DFT results

intermetallic AuGa (210) surface in Pnma | RPBE | surface energy 0.48 J/m²
intermetallic Au2CdSn (10-1) surface in Pm | DFT-r2SCAN | surface energy 0.62 J/m²
vanadium nickel germanide VNi6Ge in P4/mmm, (111) facet | DFT-r2SCAN | surface energy 2.29 J/m²
Ti8CN4 (001) surface in P-4m2 | DFT-r2SCAN | surface energy 1.94 J/m²
intermetallic NbIr (111) surface in Pmma | DFT-r2SCAN | surface energy 2.53 J/m²
Cu3In2GaSe6 in C2, (20-1) surface | DFT-r2SCAN | surface energy 0.41 J/m²
intermetallic Ag5Au4Zn2 (001) surface in P2/m | DFT-r2SCAN | surface energy 0.94 J/m²
Nd3Te2 in Pnma, (201) surface | DFT-r2SCAN | surface energy 0.76 J/m²